1. GaIn<sub>2</sub>P<sub>3</sub> in P3m1, no. 156, +0.5% biaxial strain parallel to (0001): PET-OMat-S (machine-learned potential) energy relative to the unstrained cell 0.512 meV/atom, mean in-plane stress, positive in tension 0.664 GPa
2. CdY<sub>2</sub>P<sub>2</sub>Br<sub>2</sub> in R3m, no. 160, -1.5% biaxial strain parallel to (0001): DFT-PBE energy relative to the unstrained cell 3.738 meV/atom, mean in-plane stress, positive in tension -1.288 GPa
3. RuCo5Ni in Cm, +2.4% uniaxial strain along [010]: PET-OMat-S (machine-learned potential) energy relative to the unstrained cell 4.664 meV/atom, uniaxial stress, positive in tension 5.269 GPa
4. NiIrGe<sub>2</sub> in Pmn2<sub>1</sub>, no. 31, +1% biaxial strain parallel to (001): PET-OMAD-S (machine-learned potential) energy relative to the unstrained cell 1.980 meV/atom, mean in-plane stress, positive in tension 2.163 GPa